{"compound": "MeOH adsorbed on fluorinated hexagonal La2O3(0001), with 15.0 F per nm²", "system": "coverage 0.83 per nm², intact", "method": "r²SCAN+rVV10", "remark": "one of several forms of this termination; the surface is metastable, as it has a lower form; a bond of the surface opens", "net Bader charge of the adsorbate [e]": 0.04, "VL shift upon adsorption [eV]": -0.77}
{"compound": "interstitial O near the interface of SiO2 on Si0.75Ge0.25(110) strained to Si", "system": "0.3 Å into the Si0.75Ge0.25 from interface 1, bonded to 2 Si at charge 0, bonded to 2 Si at charge -2", "method": "HSE06", "remark": "one site in one model", "net magnetic moment (spin only) in charge state -2 [μ_B]": 0.00, "d(O–Si), shortest bond of the O atom, q = -2 [Å]": 1.731, "net atomic charge on the O atom from IAO population analysis, charge state -2 [e]": -0.97}
{"compound": "bare Al(111)", "system": "ordered monolayer of the phosphonic acid C12H11O3P (R-PO(OH)2 → RPO3H* + ½ H2, R = biphenyl-4-yl)", "method": "r²SCAN+rVV10 on rev-vdW-DF2 geometries", "remark": "not checked against measurements; a thicker slab binds a little more weakly; a small difference, which magnifies errors; at one density or more, a proton has passed between the heads, so the equation gives their average form", "ΔE_rxn per additional molecule for a coverage change from 3.63 to 4.15 nm⁻² (exothermic if negative) [eV]": -2.9, "ΔE_rxn per additional molecule for a coverage change from 4.15 to 4.84 nm⁻² (exothermic if negative) [eV]": -2.4}
{"compound": "an adatom of Ni on free-standing monolayer SnSe (puckered)", "method": "dielectric-dependent range-separated hybrid r²SCAN", "remark": "the defect holds the carrier little better than the perfect sheet does; the same atoms are lower as another defect; such values missed their lab check", "trap level E_t − E_v (-/2-) [eV]": 2.10, "trap depth E_c − E_t (-/2-) [eV]": 0.09, "vacuum-referenced (-1/-2) charge transition level [eV]": -2.98}
{"compound": "Y2Si2O7 in non-crystalline form", "system": "reaction Y-O + NH3 → Y-NH2 + H-O of one molecule with one Y-O bond, attack at the Y of one YO7 unit, on a typical 2.3 Å bond whose leaving O is shared by 4 Y at 98°, 105° and 125° to it", "method": "PBE0-D3(BJ) on r²SCAN+rVV10 geometries", "remark": "the same calculation in r2SCAN+rVV10 missed its lab check on reaction energies; a learned potential made the glass; other bonds change too; the search is unsure in glasses with a metal; the attacked bond doesn't fully break", "energy of the product minus that of the free molecule plus the empty glass [eV]": 0.84}
{"compound": "clean Ir(111) single-crystal surface", "system": "ordered monolayer of the sulfonic acid C6H6O3S (R-SO3H → RSO3* + ½ H2, R = phenyl), 5.24 × 10¹⁴ molecules/cm², 2 per cell", "method": "r²SCAN+rVV10 on rev-vdW-DF2 geometries", "remark": "not checked against measurements", "bare-substrate work function [eV]": 5.64}
{"compound": "GaN", "system": "iron-lithium pair (FeGa–LiGa), charge 0, spin 5/2, about C1 symmetry, nucleus: N with 1 Fe at 1.85 Å, 2 Ga at 1.95 to 1.96 Å and 1 Li at 2.15 Å, 1.85 Å from the atom with the most spin", "method": "DD-PBE0 on HSE06 geometries", "remark": "the ground state is unsure; may be spin-contaminated", "¹⁴N isotropic hyperfine coupling constant [MHz]": 2.71, "¹⁴N anisotropic hyperfine constant b (A∥ = a + 2b) [MHz]": -4.16, "¹⁴N quadrupole coupling constant e²qQ/h [MHz]": 3.07, "Voronoi atomic spin population ρ [electrons]": -0.184}
{"compound": "H_i defect in amorphous In-Si oxide, cation ratio In:Si = 5:1", "system": "155-atom supercell, sample 6", "method": "r2SCAN", "remark": "a learned potential made the glass; not checked against measurements; the RPA puts such levels lower in energy", "E_c − E(+1/-1) between the ground-state sites of the two charge states (q = -1: hydride only) [eV]": -1.24, "depth of the thermodynamic transition level ε(+1/-1) below the CBM, using the most stable site for each charge [eV]": -0.72}
{"compound": "bixbyite Y2O3", "system": "substitutional cobalt impurity at the yttrium site (CoY), charge +2, spin 3, on the Y site with 6 O at a mean 2.28 Å, about C1 symmetry, nucleus: O with 4 Y at 2.20 to 2.37 Å, 5.39 Å from the atom with the most spin", "method": "r²SCAN on HSE06 geometries", "remark": "a lower, rearranged state exists; in a test radical the isotropic part was over 25% off the all-electron value", "Fermi contact hyperfine coupling a_iso of ¹⁷O [MHz]": -2.64, "electron–nuclear dipolar coupling constant T for ¹⁷O (A∥ = A_iso + 2T) [MHz]": -2.28}
{"compound": "amorphous In-Zn-O with In:Zn = 1:1", "system": "In atom (neighbours O at 2.16, 2.21, 2.23, 2.25 and 2.32 Å; H at 1.80 Å; nearest metal Zn at 2.98 Å; 1.8 Å from the defect) at interstitial H (charge -1; as H on metal; nearest metals In at 1.8 Å, In at 2.7 Å, Zn at 2.9 Å, In at 2.9 Å and Zn at 3.5 Å)", "method": "r²SCAN ΔSCF", "remark": "not checked against measurements; a learned potential made the glass; the structure isn't a minimum in HSE06; usually not the lowest form at this charge; without the cell's charged background, about 0.2 eV higher per unit of positive charge", "In 3d XPS binding energy shift vs. the mean over In atoms in the defect-free film [eV]": -0.37}
{"compound": "Al-site Ta at the coincidence interface of RuAl(110) on O-terminated α-quartz SiO2(0001)", "system": "one solute per 1.26 nm² of interface, lattice-matched at 10:6 surface cells with a 0° twist, mismatch strain of 1.1% and -1% taken up by SiO2", "method": "PBEsol", "remark": "the same calculation in r2SCAN missed its lab check; an idealized interface, with no sites tried inside the SiO2; the partner has distorted; the interface was relaxed in a higher electronic state; the conductor would break within itself first; the fracture surfaces are metastable; the bare oxygen-rich face may have a lower form", "Rice-Wang ΔW_sep per solute, solute retained on the cleaved RuAl surface (< 0 embrittling) [eV]": 0.08}
{"compound": "TiO2", "space_group": "P42/mnm, #136", "system": "rutile-type, tension parallel to [001] (other stress components fully relaxed)", "method": "r2SCAN", "remark": "past the first instability in r2SCAN", "lowest vibrational frequency of a small supercell strained 1% in tension (rigid translations removed, imaginary shown as negative) [THz]": -0.96, "lowest vibrational frequency of a small supercell strained 2.5% in tension (rigid translations removed, imaginary shown as negative) [THz]": -3.07, "lowest vibrational frequency of a small supercell strained 5% in tension (rigid translations removed, imaginary shown as negative) [THz]": -5.05, "lowest vibrational frequency of a small supercell strained 10% in tension (rigid translations removed, imaginary shown as negative) [THz]": -7.91, "lowest vibrational frequency of a small supercell strained 17.5% in tension (rigid translations removed, imaginary shown as negative) [THz]": -11.16, "lowest vibrational frequency of a small supercell strained 27.5% in tension (rigid translations removed, imaginary shown as negative) [THz]": -14.37}
{"compound": "unpassivated W(110) surface", "system": "reaction Ru(dmbd)(CO)3 → Ru(dmbd)(CO)2* + CO* (dissociative adsorption; dmbd = 2,3-dimethylbutadiene), 1.13 nm² supercell", "method": "r²SCAN+rVV10", "remark": "not checked against measurements", "reaction energy for the lowest-energy site found, from separated reactants to product [eV]": -6.31}
{"compound": "monoclinic (P21/c) HfO2 with Tm on 12.5% of the cation sites and compensating vacancies on 3.12% of the O sites", "system": "stress-free, one quasi-random Hf28Tm4O62 cell", "method": "PBEsol", "remark": "not checked against measurements", "energy difference from the polar Pca2_1 phase, E − E(Pca2_1) [meV per formula unit]": -35.6}
{"compound": "outward diffusive transport of O at the mixed Al–Co termination of CoAl(110)", "system": "subsurface (up to 2.15 Å deep) → surface, most stable site of each, for the weakest-bound O at 4.4 atoms/nm² (3/cell), others still adsorbed", "method": "RPBE on rescaled rev-vdW-DF2 geometries", "remark": "not checked against measurements; a lower route may have been missed; the saddle leads to a state with another adatom moved", "overall activation barrier E_a (not ZPE-corrected) [eV]": 0.49}
{"compound": "low-density a-InGaZnO4 model with ρ = 5.53 g·cm⁻³", "system": "O atom (neighbours Ga at 1.83 Å (which has 4 O), Ga at 1.85 Å (4 O), Zn at 2.06 Å (4 O)), sample 8, generated by quenching, no defect introduced, smeared by 1 eV, energy axis anchored to the peak position measured for ZnO", "method": "r²SCAN with a full core hole", "remark": "such values missed their lab check; a learned potential made the glass", "photon energy at which the O K-edge absorption cross section first reaches 0.25 Mb [eV]": 532.47, "centre of gravity of the oxygen K-edge X-ray absorption spectrum over 528–548 eV [eV]": 538.74, "position of the 1st of 3 absorption peaks at the O K edge [eV]": 534.5, "hν at the 2nd of 3 O K-edge absorption maxima [eV]": 537.7, "energy of the 3rd of 3 absorption maxima at the oxygen K edge [eV]": 543.2}
{"compound": "rock salt-type GaN:Be,Sn (8.33% Be, 8.33% Sn, relative to all cations)", "system": "0 GPa, Ga40Be4Sn4N48 quasirandom supercell, single configuration", "method": "HSE06 on r²SCAN+rVV10 geometries", "remark": "the same calculation in r2SCAN+rVV10 missed its lab check", "energy above the wurtzite phase [meV per formula unit]": 857.9}
{"compound": "reaction C6H6* → cyclo[CCHCHCHCHCH]* + H* on Si-terminated Mo5Si3(110)", "method": "harmonic transition-state theory on rev-vdW-DF2", "remark": "this method missed its lab check on barriers", "log10(k_f/s⁻¹) at 200 °C": 7.8, "log10(k_f/s⁻¹) at 300 °C": 9.0, "log10(k_f/s⁻¹) at 400 °C": 9.8, "log10 k_b (s⁻¹ per site, unit coverages) at 300 °C": 4.4, "log10 γ at 300 °C, γ = reaction probability per gas-surface collision": -3.8}
{"compound": "the reaction SiCH3* + H* → CH4* + Si* on Si/Ti-terminated C54-TiSi2(131) (axes a < b < c)", "method": "optB88-vdW//rev-vdW-DF2", "remark": "the same calculation in rev-vdW-DF2 missed its lab check", "reaction barrier referenced to the separately adsorbed reactants [eV]": 2.23}
{"compound": "MoSi2", "space_group": "I4/mmm, #139", "system": "substitutional rhodium impurity at the silicon site (RhSi)", "method": "PBEsol on r²SCAN geometries", "remark": "not checked against measurements; may not be converged with the cell's size", "Rh impurity formation energy, referenced to bulk Rh and bulk Si [eV]": 2.69}
{"compound": "H-covered C(110) diamond", "system": "neutral P atom on C's site, 1.07 nm² supercell", "method": "r²SCAN+rVV10", "remark": "a carrier lies partly on the slab's underside; its electronic state is in doubt", "bond length averaged over all bonds from a second-atomic-layer P atom to the host lattice [Å]": 1.71, "mean P–host bond distance with P in the 3rd atomic layer [Å]": 1.70, "average P–host bond length in the fourth layer [Å]": 1.69, "mean host–P bond length, layer 5 [Å]": 1.69}
{"compound": "reaction Co(iPr-amd)2* → Co(CH3CH(CH3)NC(CH2)NCH(CH3)CH3)(iPr-amd)* + H* on Si-terminated CoSi2(111) precovered with 4.0 CH3 per nm²", "system": "1.49 nm² cell, iPr-amd: N,N'-diisopropylacetamidinate", "method": "RPBE//rev-vdW-DF2", "remark": "the clean surface was searched harder than the layer; may be bound too weakly, as this method favours another spin; it binds differently on the clean surface", "coverage-induced shift of the transition-state energy from its clean-surface value, both relative to the gas phase [eV]": 0.96}
{"compound": "aqueous [Zr(C3H7NO2)(OH)4(H2O)]", "system": "distorted octahedral, singlet, ligand bound by 1 carboxyl O, protonated at amine N; ligand, in any protonation state: β-alaninate", "method": "B3LYP-D4/C-PCM with no outer waters", "Zr–O(carboxyl) bond length [Å]": 2.201, "shortest Zr–O(hydroxide) distance [Å]": 2.027, "d_max(Zr–OH) [Å]": 2.111, "Zr–O(H2O) bond length [Å]": 2.375}
{"compound": "a single C adatom on Rh(100)", "method": "PBEsol", "remark": "the same calculation in r2SCAN+rVV10 missed its lab check on barriers", "lowest-barrier direction's hop activation energy [eV]": 1.605}
{"compound": "dissociation of adsorbed HCOOH into adsorbed HCO and adsorbed OH on Mo(110) bearing 2.3 acetylacetonate ligands per nm²", "system": "1.75 nm² cell, acac: acetylacetonate", "method": "harmonic transition-state theory on optB88-vdW//rev-vdW-DF2", "remark": "the same calculation in rev-vdW-DF2 missed its lab check on clean surfaces' barriers; the layer has a lower arrangement that the search missed; any barrier to entering the layer is left out", "log10 of the probability of reaction per impinging gas molecule at 300 °C, provided the layer does not block it": 0.0}
{"compound": "the gas-phase protolysis Ta(CH3)3Cl2 + CH3SH → Ta(CH3S)(CH3)2Cl2 + CH4", "method": "ωB97X-D3(BJ)", "length of the newly formed Ta–S bond in the first product [Å]": 2.36, "Mayer bond order (MBO) of the newly formed Ta–S bond in the first product": 1.22, "Hirshfeld charge q(Ta) in the first product [e]": 0.62, "H-C distance (new bond, second product) [Å]": 1.10, "H–C Mayer bond order in the second product (new bond)": 1.00}
{"compound": "In-Ga-Zn oxide (amorphous, 2:3:1 metal atomic ratio)", "system": "O atom (bonded to 1 In, 1 Ga and 1 Zn; 3.17 Å from the defect) at an O vacancy (charge 0; the missing O was bonded to 2 In and 2 Ga; nearest metals Ga at 1.7 Å, In at 1.9 Å, Ga at 2.6 Å, In at 2.7 Å and Ga at 3.6 Å)", "method": "r2SCAN", "remark": "not checked against measurements; a learned potential made the glass; with the core hole its sign may differ", "initial-state O 1s core-level shift (CLS) from the mean O binding energy in the defect-free film [eV]": -0.66, "initial-state O 1s core-level shift (CLS) from the same atom's binding energy in the pristine structure [eV]": -0.18}
{"compound": "Ru", "space_group": "P63/mmc, #194", "system": "Cu-Cu pair (Cu on Ru's site), 96-site cell, d_pair = 4.31 Å, site-to-site distance 4.27 Å, 3 host neighbors in common", "method": "RPBE on rescaled r²SCAN geometries", "remark": "the same calculation in r2SCAN missed its lab check on indium's pairs in Cu and Ag", "binding energy E_b (positive values indicate an attractive interaction) [eV]": 0.004}
{"compound": "amorphous In-Zn oxide (In:Zn = 1:5)", "system": "O atom (bonded to 4 Zn; 2.96 Å from the defect) at interstitial H (charge -1; as H on metal; nearest metals Zn at 1.6 Å, Zn at 1.8 Å, Zn at 2.2 Å, Zn at 3.3 Å and Zn at 3.3 Å)", "method": "r2SCAN", "remark": "such values missed their lab check; a learned potential made the glass; usually not the lowest form at this charge; includes a lasting rearrangement of the glass", "NQCC C_Q for ¹⁷O [MHz]": -3.72, "asymmetry η_Q of the quadrupole coupling tensor": 0.76}
{"compound": "decomposition of chemisorbed or physisorbed HfF3 to surface-bound HfF2 and F on Hf/N-terminated HfN(100)", "method": "harmonic transition-state theory on optB88-vdW//rev-vdW-DF2", "remark": "the same calculation in rev-vdW-DF2 missed its lab check on barriers", "log10(k_f/s⁻¹) at 200 °C": 1.7, "log10(k_f/s⁻¹) at 300 °C": 3.6, "log10(k_f/s⁻¹) at 400 °C": 4.8, "log10 k_b (s⁻¹ per site, unit coverages) at 300 °C": 5.4}
{"compound": "otherwise H-covered Si(001)-2×1", "system": "band of the symmetric Ge-Si stretch of Si bonded to two Cl and two Ge (mixed with the symmetric Si-Cl stretch of Cl bonded to Si; one mode per cell) at the reacting site after the step SiCl2(g) → SiCl2* (at the two atoms of one dimer (bare Ge and bare Ge)), 2.4 nm² cell", "method": "r²SCAN+rVV10", "remark": "the product may have lower forms; less sure, as it couples to atoms that were held", "fraction of the band's vibrational character from the assigned motion [%]": 47}
{"compound": "amorphous SiO2 with 4.1 F atoms/nm²", "system": "N atom (in C8H24MoN4; bonded to 2 C and Mo, and to Si of the surface) of reacted Mo(NMe2)4 (inserted into a surface Si-O bond), adsorbed at an areal density of 0.69/nm²", "method": "r²SCAN on r²SCAN+rVV10 geometries", "remark": "one small patch, and a learned potential made the glass; the surface is metastable, as it has a lower form; other products may be lower", "ground-state Bader charge of N [e]": -1.54, "Bader charge on core-ionised N, counting the hole's positive charge [e]": -1.34, "screening electrons gained by the adsorbate with the core hole (Bader count, which overstates charge transfer)": 0.15}